First-principles data

substrate-free Hf0.5Zr0.5O2 film with a thickness of 6 cation layers, cut parallel to the (111) plane of the polar Pca21 crystal, polar axis c, Hf and Zr in alternate planes, with 1 × (OH⁻ added on the positive face and H⁺ added on the negative face), doped with 1 Si for Hf per 45 Å² cell, dopants in the middle layers; r2SCAN+rVV10 (remark: not checked against measurements); mean effective coordination number of Si 4.8; mean bond length of Si 1.778 Å; mean Bader charge of Si 3.20 e; mean change in the bond vectors far from the dopants 0.03 Å